Calculated properties

Mg3Pd7 in C2/m was studied in r²SCAN, where its nearest neighbours (Mg–Pd) equals 2.65 Å and its nearest neighbours (Pd–Pd) equals 2.75 Å. Within r2SCAN+rVV10, Y(NH3)Br3 in P-1 is found to have a nearest neighbours (N–H) of 1.02 Å, a nearest neighbours (Y–N) of 2.41 Å, a nearest neighbours (H–Br) of 2.48 Å and a nearest neighbours (Y–Br) of 2.70 Å. TiIrP in P21/m was studied in r²SCAN, where its nearest neighbours (Ir–P) equals 2.29 Å and its nearest neighbours (Ti–P) equals 2.51 Å. Sr2Rh9B6 in P6/mmm was studied in r²SCAN, where its nearest neighbours (Rh–B) equals 2.14 Å and its nearest neighbours (Sr–Rh) equals 3.03 Å. Mg3InGa2 in P4/mmm was studied in r²SCAN, where its nearest neighbours (Mg–Ga) equals 2.91 Å and its nearest neighbours (In–In) equals 3.12 Å. Within r²SCAN, YPtCuIn in F-43m is found to have a nearest neighbours (Pt–In) of 2.90 Å, a nearest neighbours (Y–Cu) of 2.90 Å and a nearest neighbours (Y–Pt) of 2.90 Å. Within r²SCAN, Ba3AlSb2O9 in P-3m1 is found to have a nearest neighbours (Al–O) of 1.98 Å, a nearest neighbours (Sb–O) of 2.03 Å and a nearest neighbours (Ba–O) of 2.86 Å. VPdPt14 in P4/mmm was studied in r²SCAN, where its nearest neighbours (V–Pt) equals 2.72 Å, its nearest neighbours (Pt–Pt) equals 2.74 Å and its nearest neighbours (Pd–Pt) equals 2.76 Å. Within r2SCAN+rVV10, Tl3LaTb2Se6 in C2/m is found to have a nearest neighbours (Tb–Se) of 2.88 Å, a nearest neighbours (La–Se) of 2.99 Å and a nearest neighbours (Tl–Se) of 3.25 Å. Cs2Sc2ZrSe6 in C2/m was studied in r2SCAN+rVV10, where its nearest neighbours (Zr–Se) equals 2.70 Å, its nearest neighbours (Sc–Se) equals 2.71 Å and its nearest neighbours (Cs–Se) equals 3.53 Å. Ca3Ru2Zn9 in Immm was studied in r²SCAN, where its nearest neighbours (Zn–Zn) equals 2.52 Å, its nearest neighbours (Ru–Zn) equals 2.57 Å, its nearest neighbours (Ca–Zn) equals 2.98 Å and its nearest neighbours (Ca–Ru) equals 3.01 Å. CoPt3 in I4/mmm was studied in r²SCAN, where its nearest neighbours (Co–Pt) equals 2.73 Å and its nearest neighbours (Pt–Pt) equals 2.73 Å.